Q: What does HSE06 give for a B–H defect pair (B_Si–H_i) in β-Si3N4 (charge -1, spin 1/2, about C1 symmetry, nucleus: N with 3 Si at 1.73 to 1.74 Å, 2.5 Å from the atom with the most spin) (remark: this charge is never the stable one)?
A: The isotropic ¹⁴N hyperfine coupling a is 4.12 MHz, the axial ¹⁴N hyperfine coupling b (A∥ = a + 2b) is 2.21 MHz, the quadrupole coupling eQVzz/h of ¹⁴N is -2.37 MHz, the field-gradient asymmetry η is 0.05, the net spin on the atom (in its Voronoi cell) is 0.035 electrons and the net s spin on the atom (in its PAW sphere) is 0.002 electrons.